Simulation summary

Q: What does SevenNet-l3i5 (machine-learned potential) give for Br1 Cl5 K2 Os1 [I4mm] (-3% (001) biaxial strain)?
A: The strain energy per atom is 2.230 meV/atom and the half-trace of the in-plane stress tensor (compression negative) is -0.464 GPa.

Task: estimate the SevenNet-0 (machine-learned potential) result for CrTaO4 [I41md] (+3% biaxial strain in the (001) plane).
Answer: strain energy per atom 18.82 meV/atom and half-trace of the in-plane stress tensor (compression negative) 8.568 GPa

Q: What does GGA-PBEsol give for ScCu2InO4 [P-3m1] (+3% biaxial strain in the (0001) plane)?
A: The strain energy per atom is 12.53 meV/atom.

Task: estimate the LDA result for C3 Ge2 Pb1 [P3m1] (uniaxially strained by -2.25% along [0001], zero transverse strain).
Answer: strain energy per atom 7.754 meV/atom and uniaxial stress (+ tensile, − compressive) -8.525 GPa

Q: What does SevenNet-l3i5 (machine-learned potential) give for MnRuAs (manganese ruthenium arsenide) [P-62m] (ε<sub>biax</sub> = +3% in the (0001) plane, all other strains zero)?
A: The strain energy per atom is 25.44 meV/atom and the half-trace of the in-plane stress tensor (compression negative) is 8.779 GPa.

Q: What does PET-MAD-S 1.6 (machine-learned potential) give for Sc2GaN3 [P-3m1] (+1.2% biaxial strain in the (0001) plane)?
A: The strain energy per atom is 4.865 meV/atom and the half-trace of the in-plane stress tensor (compression negative) is 5.982 GPa.

Q: What does PET-OMat-S (machine-learned potential) give for C2 Ge1 Sn1 [R3m] (uniaxial strain ε = +2.4% along [0001])?
A: The strain energy per atom is 7.037 meV/atom and the uniaxial stress (+ tensile, − compressive) is 6.216 GPa.

Task: estimate the PET-OMat-S (machine-learned potential) result for HfZrVRe<sub>3</sub> intermetallic [P6<sub>3</sub>mc] (ε<sub>biax</sub> = +3% in the (0001) plane, all other strains zero).
Answer: strain energy per atom 49.33 meV/atom and half-trace of the in-plane stress tensor (compression negative) 14.40 GPa

Q: What does SevenNet-0 (machine-learned potential) give for Ta2O5 [Pmmn] (+2.4% biaxial strain in the (001) plane)?
A: The strain energy per atom is 25.29 meV/atom and the half-trace of the in-plane stress tensor (compression negative) is 11.31 GPa.

Q: What does CHGNet 0.3.0 (machine-learned potential) give for BaMnSb<sub>2</sub> (barium manganese antimonide) [I4/mmm] (ε<sub>biax</sub> = +2.4% in the (100) plane, all other strains zero)?
A: The strain energy per atom is 4.832 meV/atom and the half-trace of the in-plane stress tensor (compression negative) is 1.050 GPa.

Q: What does PET-MAD-S 1.6 (machine-learned potential) give for NiAs-type AuSn (-4.5% (11-20) biaxial strain)?
A: The strain energy per atom is 31.56 meV/atom and the half-trace of the in-plane stress tensor (compression negative) is -5.391 GPa.

Task: estimate the MACE-MPA-0 (machine-learned potential) result for Na<sub>2</sub>MnCoAs<sub>2</sub> (sodium manganese cobalt arsenide) [P-4m2] (+1.6% (110) biaxial strain).
Answer: strain energy per atom 1.808 meV/atom and half-trace of the in-plane stress tensor (compression negative) 0.910 GPa

Q: What does r²SCAN give for thortveitite-type Mg<sub>2</sub>As<sub>2</sub>O<sub>7</sub> [C2/m] (uniaxially strained by +2% along [100], zero transverse strain)?
A: The strain energy per atom is 2.077 meV/atom and the uniaxial stress (+ tensile, − compressive) is 3.232 GPa.

Task: estimate the SevenNet-l3i5 (machine-learned potential) result for a 2D sheet of Cl1 In1 O1 (both in-plane lattice constants changed by +1.2%).
Answer: strain energy per atom 2.460 meV/atom and avg. in-plane σ<sub>2D</sub> (tension > 0) 1.296 N/m

Task: estimate the MACE-MPA-0+D3(BJ) (machine-learned potential) result for O4 Si1 Ti1 [Cmmm] (+1% (001) biaxial strain).
Answer: strain energy per atom 2.485 meV/atom and half-trace of the in-plane stress tensor (compression negative) 4.290 GPa

Task: estimate the PET-OMAD-S (machine-learned potential) result for TaNbW<sub>2</sub>Mo<sub>2</sub> intermetallic [Amm2] (uniaxial strain ε = +2% along [010]).
Answer: strain energy per atom 4.084 meV/atom and uniaxial stress (+ tensile, − compressive) 4.141 GPa

Q: What does MACE-MPA-0 (machine-learned potential) give for Ge2 S5 Sb2 [Cm] (ε<sub>biax</sub> = +2% in the (001) plane, all other strains zero)?
A: The strain energy per atom is 2.642 meV/atom and the half-trace of the in-plane stress tensor (compression negative) is 0.896 GPa.

Task: estimate the LDA result for Ti<sub>4</sub>GaAl<sub>3</sub> intermetallic [Pmmm] (+0.5% (010) biaxial strain) (remark: doubtful: it includes the strain energy of another functional's geometry).
Answer: strain energy per atom 5.451 meV/atom

Q: What does LDA give for In<sub>2</sub>S<sub>3</sub> (indium sulfide) [R-3m] (uniaxial strain ε = -1% along [1-100])?
A: The strain energy per atom is 0.694 meV/atom and the uniaxial stress (+ tensile, − compressive) is -1.059 GPa.

Task: estimate the MACE-MPA-0 (machine-learned potential) result for Pb<sub>3</sub>Ti<sub>2</sub>SnO<sub>9</sub> (lead titanium tin oxide) [Cm] ([001]–[010] shear strain: +4.5%).
Answer: strain energy per atom 7.139 meV/atom and stress in shear 1.623 GPa

Q: What does Stillinger-Weber (force field) give for zinc-blende ZnS [F-43m] (+1.6% biaxial strain in the (001) plane)?
A: The strain energy per atom is 2.571 meV/atom and the half-trace of the in-plane stress tensor (compression negative) is 1.303 GPa.

Q: What does GGA-PBE give for Mg<sub>3</sub>ZnSe<sub>4</sub> (magnesium zinc selenide) [R-3m] ([0001]–[1-100] shear strain: +6.75%)?
A: The strain energy per atom is 12.45 meV/atom and the stress in shear is 2.823 GPa.

Q: What does r²SCAN give for Ba<sub>3</sub>WO<sub>6</sub> (barium tungsten oxide) [R-3] (ε<sub>biax</sub> = +1.6% in the (0001) plane, all other strains zero)?
A: The strain energy per atom is 5.056 meV/atom and the half-trace of the in-plane stress tensor (compression negative) is 2.973 GPa.

Task: estimate the GGA-PBEsol result for In<sub>3</sub>GaN<sub>4</sub> (indium gallium nitride) [Pm] (uniaxial strain ε = +3% along [010]).
Answer: strain energy per atom 6.412 meV/atom and uniaxial stress (+ tensile, − compressive) 4.765 GPa

Task: estimate the GGA-PBEsol result for TiNb<sub>3</sub>Al<sub>2</sub>C<sub>2</sub> (titanium niobium aluminum carbide) [P3m1] (ε<sub>biax</sub> = +2.4% in the (0001) plane, all other strains zero) (remark: doubtful).
Answer: strain energy per atom 19.04 meV/atom

Task: estimate the CHGNet 0.3.0 (machine-learned potential) result for GeSi3C3Sn [P3m1] (-0.75% biaxial strain in the (10-10) plane).
Answer: strain energy per atom 1.194 meV/atom and half-trace of the in-plane stress tensor (compression negative) -1.576 GPa

Q: What does PET-OMat-S (machine-learned potential) give for Ge2 Nb1 Si2 Ti3 [Pmmm] (uniaxial strain ε = +2.25% along [010])?
A: The strain energy per atom is 2.751 meV/atom and the uniaxial stress (+ tensile, − compressive) is 2.550 GPa.

Task: estimate the MACE-MPA-0 (machine-learned potential) result for SrCuOS [Pm] (-3% uniaxial strain along [100], other dimensions held).
Answer: strain energy per atom 5.367 meV/atom and uniaxial stress (+ tensile, − compressive) -3.196 GPa

Q: What does GGA-PBE give for NaLiCl<sub>2</sub> (sodium lithium chloride) [P4/mmm] (-1.5% (001) biaxial strain)?
A: The strain energy per atom is 1.943 meV/atom and the half-trace of the in-plane stress tensor (compression negative) is -0.957 GPa.

Q: What does PET-OMAD-S+D3(BJ) (machine-learned potential) give for AlVSe<sub>4</sub> (aluminum vanadium selenide) [I-4] (ε<sub>biax</sub> = +2.4% in the (001) plane, all other strains zero)?
A: The strain energy per atom is 4.531 meV/atom and the half-trace of the in-plane stress tensor (compression negative) is 1.179 GPa.

Q: What does MACE-MPA-0+D3(BJ) (machine-learned potential) give for Ge1 O8 Si2 Sn1 [P2/m] (+1.2% (001) biaxial strain)?
A: The strain energy per atom is 3.265 meV/atom and the half-trace of the in-plane stress tensor (compression negative) is 4.647 GPa.

Q: What does GGA-PBEsol give for a sheet of C (+1% uniaxial strain in its plane, at right angles to a shortest lattice vector)?
A: The strain energy per atom is 2.222 meV/atom and the σ<sub>2D</sub> (uniaxial, tensile positive) is 3.406 N/m.